| compound | case | method | shortest non-bonded adsorbate F to surface B distance [Å] |
|---|---|---|---|
| hexafluoroacetylacetone (enol) adsorbed on a free monolayer of h-BN | coverage 0.74 per nm², intact | r2SCAN+rVV10 | 3.00 |